Task: estimate the MACE-MPA-0 (machine-learned potential) result for the (111) surface of L12 TiPd3 (Pm-3m) (4.5 Å film).
Answer: E<sub>surf</sub> 1.4 J m⁻²

Task: estimate the PBEsol result for the tetragonal Hf<sub>4</sub>CN<sub>2</sub>(1 0 0) surface (I-4m2, #119) (6.8 Å thick film).
Answer: E<sub>surf</sub> 1.8 J m⁻²

Task: estimate the MACE-MPA-0+D3(BJ) (machine-learned potential) result for the (010) surface of Li2HfO3 (C2/c) (8.9 Å film).
Answer: E<sub>surf</sub> 2.8 J m⁻²

Task: estimate the PBE result for the fluorite-type PtAl<sub>2</sub>(1 1 0) surface (Fm-3m, #225) (12.5 Å thick film) (remark: doubtful: it includes the strain energy of another functional's geometry).
Answer: E<sub>surf</sub> 1.3 J m⁻²

Q: What does MEAM (force field) give for the (100) surface of Fe4Co (C2/m) (10.5 Å film)?
A: The E<sub>surf</sub> is 2.4 J m⁻².

Q: What does LDA give for the D019 MgCd<sub>3</sub>(0001) surface (5.0 Å thick film) (remark: doubtful: it includes the strain energy of another functional's geometry)?
A: The E<sub>surf</sub> is 0.7 J m⁻².

Task: estimate the vdW-DF-cx result for the (001) surface of Ni3Sn2Sb2 (C2/m) (15.1 Å film) (remark: doubtful: it includes the strain energy of another functional's geometry).
Answer: E<sub>surf</sub> 1.1 J m⁻²

Task: estimate the PBEsol+D3 result for the monoclinic Ga<sub>2</sub>PAs(1 0 0) surface (C2/m, #12) (19.7 Å thick film).
Answer: E<sub>surf</sub> 1.3 J m⁻²

Q: What does PBE+D3(BJ) give for the tetragonal BaCdPF(1 0 0) surface (P4/nmm, #129) (8.7 Å thick film) (remark: doubtful: it includes the strain energy of another functional's geometry)?
A: The E<sub>surf</sub> is 0.9 J m⁻².

Q: What does PBEsol give for the orthorhombic PdAg<sub>2</sub>ZnAl<sub>4</sub>(0 1 0) surface (Amm2, #38) (5.9 Å thick film)?
A: The E<sub>surf</sub> is 1.0 J m⁻².

Task: estimate the LDA result for the trigonal GaAlP<sub>2</sub>(11-20) surface (P3m1, #156) (9.7 Å thick film) (remark: doubtful: it includes the strain energy of another functional's geometry).
Answer: E<sub>surf</sub> 0.9 J m⁻²

Task: estimate the PBE+rVV10L result for the monoclinic Pt<sub>4</sub>GeSi(0 1 0) surface (C2/m, #12) (8.0 Å thick film) (remark: doubtful: it includes the strain energy of another functional's geometry).
Answer: E<sub>surf</sub> 1.7 J m⁻²

Task: estimate the PBEsol result for the tetragonal gamma-LiAlO<sub>2</sub>(0 0 1) surface (14.1 Å thick film).
Answer: E<sub>surf</sub> 1.7 J m⁻²

Task: estimate the SevenNet-l3i5 (machine-learned potential) result for the orthorhombic PbCaO<sub>2</sub>(1 0 0) surface (Pmma, #51) (7.4 Å thick film).
Answer: E<sub>surf</sub> 0.3 J m⁻²

Task: estimate the PBEsol result for the (100) surface of CrAs (Pnma) (8.4 Å film) (remark: doubtful: the cells may differ in a second way, such as a distortion that only some of them made, so their differences needn't come from the stated change).
Answer: E<sub>surf</sub> 1.9 J m⁻²

Task: estimate the LAK result for the tetragonal Li<sub>3</sub>Cl<sub>2</sub>I(1 0 0) surface (I4/mmm, #139) (3.9 Å thick film) (remark: doubtful: it includes the strain energy of another functional's geometry).
Answer: E<sub>surf</sub> 0.2 J m⁻²